Calculated properties

At the r2SCAN+rVV10 level, a free-standing (001) slab of polar orthorhombic (Pca21) HfO2 with 2 cation layers (polar along c, both faces bare and identified by their as-cleaved polarity) (remark: not checked against measurements; the film left that phase as it relaxed, and what it became depends on the search) shows a mean Bader charge of the cations in cation layer 1 from the face the polarization points toward of 2.58 e and a mean Bader charge of the cations in cation layer 2 from the face the polarization points toward of 2.58 e. According to r2SCAN+rVV10, a free-standing Hf0.5Zr0.5O2 slab (parent phase: monoclinic P21/c, orientation: (001), cation layers: 6) (cations ordered in alternating Hf and Zr planes, 1 H2O per surface, in-plane cell area 27 Å²) (remark: not checked against measurements; sensitive to the arrangement of H) has an average Bader charge on the cations of cation plane 1, counting from the surface of higher vacuum energy of 2.64 e, an average Bader charge on the cations of cation plane 2, counting from the surface of higher vacuum energy of 2.66 e, an average Bader charge on the cations of cation plane 3, counting from the surface of higher vacuum energy of 2.66 e, an average Bader charge on the cations of cation plane 4, counting from the surface of higher vacuum energy of 2.66 e, an average Bader charge on the cations of cation plane 5, counting from the surface of higher vacuum energy of 2.66 e and an average Bader charge on the cations of cation plane 6, counting from the surface of higher vacuum energy of 2.64 e. At the r2SCAN+rVV10 level, a free-standing (-111) film of 5 cation layers cut from monoclinic (P21/c) ZrO2 (at -1.5% biaxial strain, bare) (remark: not checked against measurements) shows an avg. cation Bader charge, cation layer no. 1 from surface, avg. of both faces of 2.63 e, an avg. cation Bader charge, cation layer no. 2 from surface, avg. of both faces of 2.67 e and an avg. cation Bader charge, cation layer no. 3 from surface, avg. of both faces of 2.67 e.